Simulation summary

Ta3N5 (Cmcm) / revPBE / highest phonon frequency as q → 0 including the nonanalytic term: 907 1/cm
silicon pyrophosphate (Pa-3) / PBE0 / highest phonon frequency as q → 0 including the nonanalytic term: 1378 1/cm
wurtzite GaN (P63mc) / B3LYP / highest phonon frequency as q → 0 including the nonanalytic term: 734 1/cm; vs observed: zone-centre LO phonon 743 cm⁻¹ (wurtzite, E1)
cubic barium fluoride (Fm-3m) / B3LYP / highest phonon frequency as q → 0 including the nonanalytic term: 330 1/cm / wavenumber of the LO mode at the zone centre: 330 1/cm; vs observed: zone-centre LO phonon 338 cm⁻¹ (fluorite, F1u mode, infrared)